First-principles data

At the r2SCAN level, the potassium terbium copper sulfide KTb2CuS4 in Cmcm, #63 shows a K root mean square displacement (1D RMSD) at 0 K of 0.063 Å, a Tb root mean square displacement (1D RMSD) at 0 K of 0.034 Å, a Cu root mean square displacement (1D RMSD) at 0 K of 0.051 Å and a S root mean square displacement (1D RMSD) at 0 K of 0.051 Å.
According to HSE06+SOC, the barium oxide Ba4O3 in P-43m, #215 has an intrinsic Seebeck coefficient at 300 K with DOS scattering of -96 μV K⁻¹, an intrinsic Seebeck coefficient at 600 K with DOS scattering of -76 μV K⁻¹ and an intrinsic Seebeck coefficient at 900 K with DOS scattering of -59 μV K⁻¹.
According to r2SCAN, the manganese germanide Mn5Ge2 in Ibam, #72 (T = 600 K) has a median phonon MFP for thermal transport of 4.8 nm, a median speed of heat-carrying phonons of 2.3 km/s and a median heat-carrier lifetime of 1.9 ps.
According to HSE06+SOC, electrons in MgHg4Te5 in I-4m2 has a (S²σ/τ)_max at T = 300 K of 0.62 ×10¹⁰ W/(m K² s), a (S²σ/τ)_max at T = 600 K of 1.8 ×10¹⁰ W/(m K² s) and a (S²σ/τ)_max at T = 900 K of 3.6 ×10¹⁰ W/(m K² s).
According to r²SCAN+SOC, the barium iridium boride BaIr2B2 in I4/mmm, #139 (remark: The undoped crystal's own electrons and holes change the coefficient by 10 μV/K or more up to 10²¹ per cm³ at 300 K, up to 10²¹ at 600 K and up to 10²¹ at 900 K, and the second set's often at heavier doping and lower temperature too. Those values hang on the overlap, and on giving electrons and holes the same relaxation time. r2SCAN can close a real gap. HSE06 gives these bands no gap) has an intrinsic S at 300 K of 5 μV K⁻¹, an intrinsic S at 600 K of 10 μV K⁻¹ and an intrinsic S at 900 K of 10 μV K⁻¹.
At the r2SCAN level, LiAsF6 in R-3, #148 (T = 300 K) shows a κph ∥ a of 1.9 W/m·K, a lattice thermal conductivity along the b axis of 1.9 W/m·K and a LTC along the c-axis of 2.1 W/m·K.
At the HSE06+SOC level, electrons as charge carriers in strontium beryllium oxide SrBe3O4 in P-62c, #190 shows a Seebeck coefficient at 600 K and a carrier concentration of 1e+18 cm⁻³ of -492 μV K⁻¹, a Seebeck coefficient at 600 K and a carrier concentration of 1e+19 cm⁻³ of -297 μV K⁻¹ and a Seebeck coefficient at 600 K and a carrier concentration of 1e+20 cm⁻³ of -124 μV K⁻¹.
At the r2SCAN level, AgBiOSe in P4/nmm shows a gravimetric heat capacity at constant volume (298 K) of 0.226 J/(g K).